First-principles data

## CaCl2(010) (Pnnm) covered by Al(111) (Fm-3m)
r2SCAN+rVV10 results
remark: this method failed a lab check: work of separation
interfacial work of separation: 0.236 J m⁻²

## Sr2Nb2O7(010) (Cmc2_1)/Al2TiO5(010) (Cmcm) stack
r2SCAN+rVV10 with HSE06 band edges results
valence band offset of Sr2Nb2O7 with respect to Al2TiO5: 0.540 eV
conduction band offset of Sr2Nb2O7 with respect to Al2TiO5: -0.129 eV

## BiOBr(001) (P4/nmm)/Sm2O2S(0001) (P-3m1) stack, lattice match 2
r2SCAN+rVV10 with HSE06 band edges results
remark: 4f levels left out
valence band offset of BiOBr with respect to Sm2O2S: -2.00 eV
conduction band offset of BiOBr with respect to Sm2O2S: -3.14 eV

## CoNi3(021) in Pmma
r2SCAN meta-GGA results
surface energy per unit area: 2.29 J m⁻²